{"compound": "free-standing Hf0.5Zr0.5O2 slab (parent phase: monoclinic P21/c, orientation: (011), cation layers: 3)", "system": "Hf and Zr ordered on alternating planes, unpassivated", "method": "r2SCAN on r2SCAN+rVV10 geometries", "remark": "not checked against measurements", "surface energy (mean of both faces) [J/m2]": 1.7, "energy relative to the bulk monoclinic (P21/c) phase [meV per cation]": 1364.3, "magnitude of the difference between its faces' vacuum levels [eV]": 0.75}
{"compound": "free-standing (011) slab of polar orthorhombic (Pca21) ZrO2 with 6 cation layers", "system": "1 O²⁻ relocated to the positive face from the negative face for every 76 Å², 1 by 2 surface cell, polar direction parallel to c", "method": "r2SCAN+rVV10", "remark": "not checked against measurements", "surface energy (mean of both faces) [J/m2]": 1.8, "energy relative to the bulk monoclinic (P21/c) phase [meV per cation]": 734.1, "energy of the crystal that it was cut from relative to the bulk monoclinic (P21/c) phase [meV per cation]": 34.8, "vacuum level at the polarization's positive face minus that at its negative face [eV]": 0.30}
{"compound": "free-standing HfO2 slab (parent phase: monoclinic P21/c, orientation: (100), cation layers: 6)", "system": "with 2 NH in place of 2 O per face in a 27 Å² surface unit cell", "method": "one-shot HSE06 on r2SCAN+rVV10 orbitals and geometries", "remark": "not checked against measurements", "surface energy (mean of both faces, relative to the crystal and free NH3 and H2O at 0 K) [J/m2]": 2.7, "energy relative to the bulk monoclinic (P21/c) phase and free NH3 and H2O at 0 K [meV per cation]": 770.4, "energy change from the bare film (per O replaced by NH, taking up NH3 and giving off H2O, negative if favorable) [eV]": 0.761}